First-principles data

With transition-state theory on r2SCAN+rVV10, we obtain for the reaction O-H* + HfCp(OMe)3 → O-Hf(C5H5)(OMe)2* + MeOH (HfCp(OMe)3 = (cyclopentadienyl)trimethoxohafnium) at a full inhibitor layer of bis(dimethylamino)dimethylsilane (bound by SiMe2(NMe2)2 + H* → SiC4H12N* + C2H7N; 2.1 per nm²), less one molecule per cell, on amorphous SiO2 with 4.1 OH per 100 Å² of surface (1.45 nm² cell, gas at 10 Pa) (remark: not checked against measurements; one patch of a glass that a learned potential made; the reference layer relaxed to a lower form; the slab has a lower form; with estimated vibrations) a log10 of the net rate per site in s⁻¹ at 150 °C, ignoring competing reactions of 1.9, a log10 of the net rate per site in s⁻¹ at 250 °C, ignoring competing reactions of 0.5 and a log10 of the net rate per site in s⁻¹ at 350 °C, ignoring competing reactions of -0.4.